Computed values

- GaNb2SnSb2 in P-4m2, No. 115: PET-OMat-S (machine-learned potential) shear modulus (Hill average) 61.48 GPa, Young's modulus (Hill average) 155.1 GPa, elastic constant C11 151.8 GPa, elastic constant C12 100.1 GPa, elastic constant C13 66.68 GPa, elastic constant C33 207.6 GPa
- Sr3SbBr3 in Pm-3m, No. 221: DFT-PBEsol lowest optical phonon at the zone centre (negative if imaginary) 35.90 cm⁻¹, mean electronic relative permittivity 5.073, long-wavelength refractive index (mean over directions) 2.252, birefringence (extraordinary less ordinary index) 0.000